Simulation summary

Ag$_{3}$Au in P$\bar{6}$m2 by PBEsol => density of states N(E) averaged over approximately E$_{F}$ ± 0.2 eV 0.292 states/eV per atom, mean Fermi velocity ⟨v$_{F}$⟩ 12.39 10⁵ m/s, intraband plasma frequency ω$_{p}$ (isotropic average) 8.606 eV, intraband plasma frequency ω$_{p}$ (E ∥ ab) 8.908 eV, Drude ħω_p (c-axis component) 7.969 eV, bulk resistivity × MFP, directional mean 8.650 10⁻¹⁶ Ω m²
BaSrSe2O8 in R-3 by HISS+SOC => calculated E$_{gap}$ 7.42 eV
ZrTe2S6 in C2/m by r²SCAN+D3(BJ) => heat of formation -0.61 eV per atom
Nb8AlGaGe2 in P422 by r2SCAN => V/N 17.1 Å³/atom
ZnGeSe3 in R-3 by PBEsol => heat of formation -0.26 eV per atom
Ga$_{2}$InN$_{2}$As in P3m1, ε$_{biax}$ = +3.6% in the (10$\bar{1}$0) plane, all other strains zero by SevenNet-l3i5 (machine-learned potential) => lowest optical phonon frequency at Γ (imaginary shown as negative) 58.24 cm⁻¹
InYOSe$_{2}$ in P4/nmm by PBEsol+SOC => harmonic mean of the directional hole effective masses 0.403 m0
Al$_{2}$InPAs$_{2}$ in I$\bar{4}$m2, ε_[110] = -2%, uniaxial by PET-MAD-S 1.6 (machine-learned potential) => average lattice thermal conductivity at 300 K 20.96 W/mK, κ$_{ph}$(300 K) perpendicular to the c axis 24.46 W/mK, average κ$_{L}$ at 300 K (isotopically pure) 21.00 W/mK
t-Se by rev-vdW-DF2 => lowest optical phonon frequency at Γ (imaginary shown as negative) 122.0 cm⁻¹, average lattice thermal conductivity at 300 K 2.795 W/mK, κ$_{ph}$(300 K) perpendicular to the c axis 1.710 W/mK, κ$_{ph}$ ∥ c at 300 K 4.964 W/mK, average κ$_{L}$ at 300 K (isotopically pure) 2.853 W/mK; vs experiment: thermal conductivity = 2.04 W/(m K) (300 K), thermal conductivity = 1.31 W/(m K) (gray, in the basal plane, 300 K), thermal conductivity = 4.52 W/(m K) (A8, along c)
Pt$_{2}$Rb$_{4}$S$_{2}$TeSe in Cm by AK13 => mean high-frequency relative permittivity 4.739, mean long-wavelength refractive index 2.177
Sb3Al2P3As2 in Imm2 by LDA (remark: without LO-TO splitting) => top zone-centre optical mode 428 cm⁻¹
In$_{2}$Cu$_{2}$Co in P3m1, pressurized to 8 GPa by BLYP => calculated E$_{gap}$ 0.00 eV